Computed values

r2SCAN predicts that Mg3IrPt2In3 [No. 189] has a minimum iridium–indium bond distance d_min of 2.71 angstrom, a minimum platinum–indium bond distance d_min of 2.75 angstrom and a minimum magnesium–platinum bond distance d_min of 2.88 angstrom.

r2SCAN predicts that LaAu2Al [No. 166] has a minimum gold–aluminum bond distance d_min of 2.66 angstrom and a minimum lanthanum–gold bond distance d_min of 3.19 angstrom.

r2SCAN predicts that YNi2Ga3 [No. 191] has a minimum nickel–gallium bond distance d_min of 2.40 angstrom, a first-neighbor distance r(Ga–Ga) of 2.56 angstrom and a minimum yttrium–gallium bond distance d_min of 2.96 angstrom.

r2SCAN predicts that ZrIrAl [No. 38] has a minimum iridium–aluminum bond distance d_min of 2.53 angstrom, a minimum zirconium–iridium bond distance d_min of 2.83 angstrom and a first-neighbor distance r(Zr–Zr) of 2.91 angstrom.

r2SCAN gives Mg2IrSn [No. 194] a minimum iridium–tin bond distance d_min of 2.62 angstrom and a minimum magnesium–iridium bond distance d_min of 2.81 angstrom.

r2SCAN gives Sc5Ir2 [No. 15] a minimum scandium–iridium bond distance d_min of 2.59 angstrom.

r2SCAN gives Y2RhIrAl [No. 44] a minimum iridium–aluminum bond distance d_min of 2.52 angstrom, a minimum rhodium–aluminum bond distance d_min of 2.53 angstrom and a minimum yttrium–rhodium bond distance d_min of 2.95 angstrom.

r2SCAN gives WMoCr2 [Fm-3m] a minimum molybdenum–chromium bond distance d_min of 2.61 angstrom and a minimum tungsten–chromium bond distance d_min of 2.61 angstrom.

r2SCAN predicts that FeRh2Pt6 [No. 136] has a minimum rhodium–platinum bond distance d_min of 2.67 angstrom and a minimum iron–platinum bond distance d_min of 2.70 angstrom.

r2SCAN gives K2(HF)4(HF2)F [P21/c] a minimum hydrogen–fluorine bond distance d_min of 0.97 angstrom and a minimum potassium–fluorine bond distance d_min of 2.68 angstrom.

r2SCAN+U+rVV10 predicts that Cs2SrMnCl6 [No. 225] has a minimum manganese–chlorine bond distance d_min of 2.52 angstrom, a minimum strontium–chlorine bond distance d_min of 2.82 angstrom and a minimum cesium–chlorine bond distance d_min of 3.78 angstrom.

r2SCAN gives Co3RhIr4 [No. 51] a minimum cobalt–iridium bond distance d_min of 2.58 angstrom and a minimum rhodium–iridium bond distance d_min of 2.64 angstrom.

r2SCAN+rVV10 gives C12H15BN2 [No. 11] a minimum hydrogen–nitrogen bond distance d_min of 1.06 angstrom, a minimum carbon–hydrogen bond distance d_min of 1.08 angstrom, a minimum carbon–nitrogen bond distance d_min of 1.34 angstrom and a minimum carbon–boron bond distance d_min of 1.62 angstrom.

r2SCAN+rVV10 gives AuTa2Se6 [No. 12] a minimum gold–selenium bond distance d_min of 2.52 angstrom and a minimum tantalum–selenium bond distance d_min of 2.61 angstrom.

r2SCAN+rVV10 gives C15H14N2O2 [No. 7] a minimum hydrogen–oxygen bond distance d_min of 1.03 angstrom, a minimum carbon–hydrogen bond distance d_min of 1.08 angstrom, a minimum carbon–oxygen bond distance d_min of 1.23 angstrom, a minimum carbon–nitrogen bond distance d_min of 1.30 angstrom and a first-neighbor distance r(C–C) of 1.39 angstrom.

r2SCAN+rVV10 predicts that CrP2S7 [No. 5] has a minimum phosphorus–sulfur bond distance d_min of 2.01 angstrom and a minimum chromium–sulfur bond distance d_min of 2.36 angstrom.

r2SCAN gives CsRhF4 [No. 2] a minimum rhodium–fluorine bond distance d_min of 1.93 angstrom and a minimum cesium–fluorine bond distance d_min of 3.07 angstrom.

r2SCAN gives KNaCuCl3 [No. 63] a minimum copper–chlorine bond distance d_min of 2.30 angstrom, a minimum sodium–chlorine bond distance d_min of 2.75 angstrom and a minimum potassium–chlorine bond distance d_min of 3.18 angstrom.

r2SCAN predicts that Y2Pd6Ge [No. 164] has a minimum palladium–germanium bond distance d_min of 2.45 angstrom and a minimum yttrium–palladium bond distance d_min of 2.94 angstrom.

r2SCAN predicts that CrAu5 [Cm] has a minimum chromium–gold bond distance d_min of 2.81 angstrom and a first-neighbor distance r(Au–Au) of 2.85 angstrom.

r2SCAN+rVV10 gives HfSnS3 [No. 11] a minimum hafnium–sulfur bond distance d_min of 2.49 angstrom and a minimum tin–sulfur bond distance d_min of 2.60 angstrom.

r2SCAN+rVV10 predicts that C13H16ClN3O2S [No. 2] has a minimum carbon–sulfur bond distance d_min of 1.70 angstrom and a minimum carbon–chlorine bond distance d_min of 1.74 angstrom.

r2SCAN predicts that AuSb(PO4)2 [No. 12] has a minimum phosphorus–oxygen bond distance d_min of 1.48 angstrom, a minimum antimony–oxygen bond distance d_min of 1.95 angstrom and a minimum gold–oxygen bond distance d_min of 2.01 angstrom.

r2SCAN gives NiCu [Fd-3m] a first-neighbor distance r(Cu–Cu) of 2.42 angstrom and a first-neighbor distance r(Ni–Ni) of 2.42 angstrom.